Calculated properties

Crystal, Symmetry, System, Theory, N(E) within ~0.2 eV of E_F [states/eV per atom], Spin polarization around the Fermi energy [%], Highest spin magnetic moment among all atomic sites [μ_B]
NiAg2Cu4, R3m, "(11-20) surface, 6.6 Å film", r2SCAN+rVV10, 0.393, -20.68, 0.887